Computed values

| Crystal | Space group | Case | Theory | Remark | Result |
|---|---|---|---|---|---|
| CsHg2GaSe4 | - | (001) surface slab, ≈9-Å-thick layer with the outermost Hg substituted by Zn, indices in the ordered crystal's lattice basis | HSE | - | calculated bandgap 2.70 eV |
| Ga2AlPAs2 | C2 | Mg substituting for Ga (next to 3 As and 1 P), 1 in 12 | vdW-DF2 | doubtful: it includes the strain energy of another functional's geometry | ΔE_sub -0.10 eV |
| Mn6FeCo5 | Immm | - | GGA-PBEsol | - | lattice parameter a 3.965 angstrom; unit cell dimension b 5.603 angstrom; c-axis lattice parameter 11.90 angstrom; D_calc 8.547 g/cc; nearest-neighbor distance averaged over all atoms 2.422 angstrom; smallest interatomic separation 2.418 angstrom |
| Cs2HfCl4Br2(010) slab | C2/m | thickness t = 14.7 Å | r²SCAN | - | surface energy 0.18 J/m² |
| Ru2Ni3Cu2 | R-3m | gold atom occupying a nickel lattice site (next to 12 Ni), Au doping level: 16.7% | optB88-vdW | - | electronic density of states near the Fermi level (within about 0.4 eV) 1.162 states/eV per atom; spin polarisation near the Fermi level -24.61 %; largest on-site spin moment 0.624 Bohr magnetons |
| CdZn7S7Se | P3m1 | bromine atom occupying a selenium lattice site, substitution level 1/4 | SOGGA | doubtful: the moment doesn't fit the electron count, so bands are partly filled on this k-mesh | net spin magnetic moment per cell 0.557 Bohr magnetons; largest on-site spin moment 0.044 Bohr magnetons |
| Ta2Te5Se3 | Pm | - | r²SCAN | - | D_calc 7.459 g/cc; nearest-neighbor distance averaged over all atoms 2.767 angstrom; lattice parameter a 6.320 angstrom; unit cell dimension b 6.731 angstrom; c-axis lattice parameter 6.475 angstrom; lattice angle β of the conventional cell 91.25 deg |
| MgCd6S3Te4 | R3m | neutral cadmium vacancy (site 3 of 6), 42-atom host supercell | GGA-PBEsol | doubtful | net spin magnetic moment per cell 0.416 Bohr magnetons; largest on-site spin moment 0.059 Bohr magnetons |
| FrCsTeCl6 | F-43m | - | MS2 | - | hole eff. mass (directional harmonic avg.) 2.559 mₑ; ΔE_mix vs. Fm-3m Fr2TeCl6 and Fm-3m Cs2TeCl6 0.243 meV per atom |
| AgAl5(10-10) slab | P-3m1 | thickness t = 7.4 Å | r²SCAN | - | nearest-neighbor distance averaged over all atoms 2.685 angstrom; slab thickness between the outermost nuclei 6.977 angstrom; smallest interatomic separation 2.643 angstrom |
| LaYInGa | F-43m | - | optB86b-vdW | doubtful: it includes the strain energy of another functional's geometry | formation energy -0.55 eV atom⁻¹ |
| CoNi2Zn | I4/mmm | - | r²SCAN | - | lattice parameter a 3.607 angstrom; c-axis lattice parameter 6.893 angstrom; D_calc 8.949 g/cc; nearest-neighbor distance averaged over all atoms 2.495 angstrom; smallest interatomic separation 2.495 angstrom |